Computed values

interstitial hydrogen in amorphous InGaZnO4 quenched at 3 K/ps, mean over sites / HSE06 hybrid DFT (remark: a learned potential made the glass; not checked against measurements; leaves out levels buried in the valence band, so may be too shallow; some of its traps are shallow in r2SCAN, and may ionise in a larger cell) / filled Kohn-Sham defect level relative to the conduction band minimum (charge -1, as a hydroxyl beside two trapped electrons): -0.88 eV
an O vacancy holding one H in amorphous In-Zn oxide (In:Zn = 1:1), mean over 4 sites with 1 In + 3 Zn around the site / HSE06 hybrid DFT (remark: a learned potential made the glass; not checked against measurements; leaves out levels buried in the valence band; some of its traps are shallow in r2SCAN, and may ionise in a larger cell) / filled KS defect level vs. CBM, q = -1: -0.44 eV